First-principles data

Si(111) capped by a monolayer of H, one on each topmost Si, etch step (*Si)SiHF2 + HF(g) → *SiH + SiHF3(g) (HF breaking the last Si-Si back bond), cell area 1.15 nm²
functional: ωB97M-V//r2SCAN+rVV10 with a CCSD(T) cluster correction
remark: not checked against measurements
adsorption energy before reaction (negative if bound): -0.27 eV
energy of reaction between the separated reactants and the separated products: -1.46 eV
final-state energy before desorption, relative to the separated reactants: -1.62 eV
E$_{des}$(product): 0.16 eV

oxidative addition Co(CO)$_{3}$(g) + H$_{2}$(g) → CoH$_{2}$(CO)$_{3}$(g)
functional: ωB97M-V//ωB97X-D3(BJ)
remark: this method missed its lab check on transition metals' reaction enthalpies; a species has a lower, rearranged form; the path may end in a higher isomer of the product
enthalpy of reaction at 298 K: 7.3 kJ/mol
Δ$_{r}$G(100 °C, 1 bar): 50.0 kJ/mol
Δ$_{r}$G(200 °C, 1 bar): 61.6 kJ/mol
Δ$_{r}$G(300 °C, 1 bar): 73.3 kJ/mol
Δ$_{r}$G(400 °C, 1 bar): 84.9 kJ/mol

the bcc Mo(110) / Ta-terminated CuAl2-type Ta2Si(110) junction, listed from the bottom up, matched at 10:3 surface cells, strained by up to 2%, each crystal's close-packed rows turned from the last one's by 1°
functional: RPBE
remark: the same calculation in r2SCAN missed its lab check; an idealized interface
adhesion work of Ta$_{2}$Si atop Mo: 3.52 J/m2

gas-phase reaction Si2H6 → SiH2 + SiH4
functional: CCSD(T)//ωB97M-V
remark: the same calculation in ωB97M-V missed its lab check; the saddle lies below the separated products
enthalpy of activation, ΔH‡, at T = 298 K for one step: 181.6 kJ/mol

hydrogenated amorphous silicon carbonitride (SiCN:H) with 39% H (modelled as Si36N22C28H54), reaction Si-N + HBr → Si-Br + H-N of one molecule with one Si-N bond, at one 1.77 Å bond picked for a low transition state, with the attacked Si bonded to 1 H, 1 N and 2 C, and the leaving N to 1 H and 2 Si at angles of 114° and 121° to the bond
functional: r2SCAN+rVV10
remark: the glass is a bond-switching model; the highest of 2 saddles
ΔZPE‡ relative to the separated gas molecule and glass host: 0.05 eV

3-atom Ir nanocluster on adsorbate-free beta-Mo$_{2}$N(001), unreacted on the surface
functional: RPBE
remark: the same calculation in r2SCAN+rVV10 missed its lab check; rests on an intact structure that is metastable against reacting with the surface
energy of the heaped or upright form less the flat-lying form: -0.41 eV

amorphous indium gallium zinc oxide with an atomic ratio of In:Ga:Zn = 3:1:2, O atom (bonded to 3 In and 1 Zn; 3.58 Å from the defect) at interstitial H (charge -1; as H on metal; nearest metals Zn at 1.7 Å, In at 1.9 Å, In at 2.8 Å, Zn at 3.0 Å and Zn at 3.2 Å)
functional: HSE06 on r2SCAN geometries
remark: such values missed their lab check; a learned potential made the glass; usually not the lowest form at this charge; includes a lasting rearrangement of the glass
electric quadrupole coupling constant C_Q of the O-17 nucleus: 1.49 MHz

bare Ge(111), with adatoms and rest atoms (2×2), recoil ejection of Ge from the surface, kick along the outward normal to the Ge atom, which has 3 Ge-Ge bonds to the surface and lies 0.73 Å below the highest atom, 1.66 nm² cell at 0 K
functional: r2SCAN molecular dynamics
remark: not checked against measurements
residual outward E$_{k}$ of escaped Ge (est., E$_{recoil}$ = 6.187 eV): 0.29 eV
residual outward E$_{k}$ of escaped Ge (est., E$_{recoil}$ = 7.794 eV): 2.00 eV

AlN(10-10), with one F on each top Al and one H on each top N, after adsorbing 2.2 HF per nm², 0.93 nm² cell
functional: r2SCAN+rVV10
remark: a rebuilt layer, which a real surface needn't reach
energy of the highest occupied electronic state in the slab's upper half, with the vacuum level at zero: -6.39 eV
LUMO level of the upper half of the slab relative to vacuum: -1.96 eV

reaction cod* → cyclo[CH2CH2CHCHCH2CHCHCH]* + H* on Si-terminated PtSi(011) (axes b < a < c), cod: 1,5-cyclooctadiene
functional: r2SCAN+rVV10//rev-vdW-DF2
remark: not checked against measurements; the surface itself rearranges
ΔE$_{rxn}$ (species adsorbed separately): -0.61 eV

TiC (space group Fm-3m), Ru migration by the vacancy mechanism, on Ti's site, paired with a vacancy of Ti
functional: r²SCAN
Bader charge on Ru at the saddle point: 0.56 e
magnetic moment of Ru at the transition state: 0.0 μ_B
relaxation volume ΔV$_{rel}$ at the transition state: 4.6 Å³
minimum Ru-C distance at the transition state: 1.94 Å

reaction SiF* + H* → HF* + Si* on Ni/Si-terminated NiSi(010) (axes b < a < c)
functional: rev-vdW-DF2
remark: this method missed its lab check
barrier height from the separately adsorbed reactants: 2.26 eV

formation of the CHF$_{2}$CH$_{2}$CF$_{2}$⁺/F⁻ ion pair in electron collisions with free CF$_{3}$CH$_{2}$CHF$_{2}$ molecules, parent molecule: 1,1,1,3,3-pentafluoropropane
functional: B2GP-PLYP-D3(BJ)//ωB97X-D3(BJ)
remark: not checked against measurements
thermochemical threshold E$_{th}$(0 K): 9.94 eV

W_3 on the α-cristobalite SiO$_{2}$(101) surface, surface Cl concentration 4.9 nm⁻², unreacted on the surface
functional: r2SCAN+rVV10
remark: this method missed its lab check; rests on an intact structure that is metastable against reacting with the surface
energy of the heaped or upright form less the flat-lying form: -0.13 eV

Sb substituting for Si at the coincidence interface of B20 CoSi(001) with Ta-terminated WC-type TaN(0001), substituting for Si 1.3 Å from the interface plane, one solute atom per 1.54 nm², matched at 8:21 surface cells, rotated by 0°, TaN strained by -0.5% and -1.5%
functional: r²SCAN
remark: not checked against measurements; an idealized interface, with no sites tried inside the TaN; the host has moments that may be an artifact; the interface was relaxed in a higher electronic state
E$_{seg}$ vs. substitutional solute in bulk CoSi (E$_{seg}$ < 0: segregation favored): -1.11 eV

fluorine-doped silicate glass (SiOF) with 7 at% F (Si$_{36}$F$_{8}$O$_{68}$ supercell), reaction Si-O + H2 → Si-H + H-O of one molecule with one Si-O bond, typical-bond average, N = 3
functional: r2SCAN on r2SCAN+rVV10 geometries
remark: the same calculation in r2SCAN+rVV10 missed its lab check on reaction energies; the glass is a bond-switching model
reaction energy relative to the gas-phase molecule and the pristine glass (negative = exothermic): 1.30 eV

H-on-O substitution in a metal-insulator-metal stack (monoclinic HfO$_{2}$(010), W(110) electrodes, 5.6 added O/nm²), interface 1, 1.8 Å from the electrode's outermost plane, site bonded to 2 Hf and 2 W, 9.4×10¹³ /cm²
functional: r²SCAN
remark: one site in one model; includes a wider rearrangement of the stack; not checked against measurements
formation energy with the electron reservoir at the electrode Fermi level and H$_{2}$ and O$_{2}$ molecules as the atomic reservoirs: 4.11 eV

the reaction TiNF3* → TiF3* + N* on N/Ti-terminated TiN(100)
functional: rev-vdW-DF2
remark: this method missed its lab check; the saddle has no imaginary mode on a rigid slab; the top lies below the separated reactants or products
activation barrier relative to the adsorbed reactant: 2.53 eV

the gas-phase dissociative ionization e⁻ + GaMe(NH2)2 → GaMe(NH2)⁺ + NH2 + 2 e⁻
functional: PBE0-D3(BJ)//ωB97X-D3(BJ)
remark: not checked against measurements
thermochemical threshold E$_{th}$(0 K): 10.01 eV

decomposition step of surface-bound cyclic C(CHCH$_{2}$)CHCHCHCHCH to cyclic C(CHCH)CHCHCHCHCH plus adsorbed H on Mo(321)
functional: RPBE//rev-vdW-DF2
activation barrier relative to the adsorbed reactant: 1.17 eV
transition-state energy referenced to the vapour-phase reactant: -0.74 eV

the gas-phase reaction TiCp(NMe2)3 → Ti(NMe2)3 + Cp
functional: PBE0-D3(BJ)
shortest Ti-C bond length to the leaving ligand in the reactant: 2.398 Å
largest Ti-C separation between the centre and the leaving ligand in the reactant: 2.426 Å
sum of Wiberg-Mayer bond orders to the leaving ligand: 0.98
QTAIM charge of the leaving ligand in the reactant: -0.52 e
D$_{e}$ to unrelaxed fragments: 420 kJ/mol

oxygen vacancy in amorphous indium–zinc oxide (In:Zn atomic ratio 1:3), number of atoms: 153, sample index: 5
functional: HSE06 + transition-state theory with r2SCAN prefactors
remark: a learned potential made the glass; not checked against measurements
log10 of the defect diffusion coefficient in cm²/s for charge state +2 at 100 °C: -16.1
log10 of the defect diffusion coefficient in cm²/s for charge state +2 at 200 °C: -12.8
log10 of the defect diffusion coefficient in cm²/s for charge state +2 at 300 °C: -10.6
log10 of the defect diffusion coefficient in cm²/s for charge state +2 at 400 °C: -9.1

the gas-phase dissociative ionization e⁻ + CH2=NH → CH2⁺ + NH + 2 e⁻, parent molecule: methanimine
functional: CCSD(T)//ωB97X-D3(BJ)
thermochemical threshold E$_{th}$(0 K): 17.02 eV

gas-phase reaction SiMe3(NMe2) + H2O → SiMe2(NMe2)(OH) + CH4
functional: CCSD(T)//PBE0-D3(BJ)
remark: not checked against measurements; the barrier from the reactants' complex may be much higher
apparent enthalpy barrier of the single step at 298 K, relative to infinitely separated reactants: 188.8 kJ/mol